According to PBEsol ΔSCF on r2SCAN+rVV10 geometries, a B atom (bonded to 3 Cl, and to 3 Co of the surface) of intact adsorbed BCl3 on bare Co(0001) surface (coverage 1.19 per nm²) (remark: its lab check passed, but had no case like this; at best metastable, as a reacted form is lower) has a binding energy of the B 1s photoemission line (zero at the Fermi level, calibrated using one measured line) of 191.76 eV.
At the HSE06 ΔSCF on r2SCAN+rVV10 geometries level, a B atom (in B2H6; bonded to 3 H, and to O and 2 Mg of the surface) of reacted B2H6 (rearranged) on pristine MgO(100) (coverage 0.71 per nm²) (remark: its lab check passed, but had no case like this; other products may be lower) shows a B 1s core-level binding energy (CLBE, from the surface's pre-adsorption vacuum level, aligned to one measured peak) of 194.78 eV.
According to r2SCAN ΔSCF on r2SCAN+rVV10 geometries, a B atom (in BHO; bonded to O, and to 2 O of the surface) of the adsorbed product of the step O-H* + O-B(OH)2* → (O)2B(OH)* + H2O (earlier: BCl3 binds at O-H and loses Cl as HCl, then H2O replaces the grafted group's Cl with OH, releasing HCl (twice)) on amorphous SiO2 with 4.1 OH groups/nm² (coverage 0.69 per nm²) (remark: its lab check passed, but had no case like this; one small patch, and a learned potential made the glass; the surface is metastable, as it has a lower form; the product may have lower forms) has a B 1s core-level binding energy (CLBE, from the surface's pre-adsorption vacuum level, aligned to one measured peak) of 199.19 eV.